| Crystal | Symmetry | Case | Theory | Atomic volume [A^3/atom] |
|---|---|---|---|---|
| Pt<sub>2</sub>SnSe<sub>2</sub> | P6<sub>3</sub>/mmc, no. 194 | nonmagnetic calculation | r2SCAN+rVV10 | 20.3 |